Calculated properties

At the DFT-r2SCAN level, the Si-doped Σ11(332)[1-10] symmetric tilt grain boundary in bcc W (occupying W lattice sites, 4.25 solutes per nm²) shows a shortest silicon-tungsten distance of 2.49 Å, a Bader charge of the Si solute of -0.46 e and a normal expansion relative to the clean grain boundary of -0.22 Å.